Computed values

- Y2InBi [Cmcm]: r2SCAN+rVV10 volume 29.7 Å³/atom
- triclinic C₂₆H₃₈CuN₄O₈ [P1, #1]: r2SCAN+rVV10 volume 8.9 Å³/atom
- tetragonal Sr₂SnBi₄ [P4̄m2, #115]: r2SCAN+rVV10 volume 34.3 Å³/atom
- tetragonal Sr₂Pt₄Zn₃Al [P4̄m2, #115]: r2SCAN meta-GGA volume 19.4 Å³/atom
- monoclinic Li₂FeP₂O₇ [P2₁, #4]: r2SCAN+U volume 11.6 Å³/atom
- rhombohedral Y₈As₃PSe₃ [R3̄m, #166]: r2SCAN+rVV10 volume 25.1 Å³/atom
- monoclinic Y₃Pt₃Ga₈ [C2/m, #12]: r2SCAN meta-GGA volume 18.1 Å³/atom
- orthorhombic Na₅MnS₄ [Pmmn, #59]: r2SCAN meta-GGA volume 24.2 Å³/atom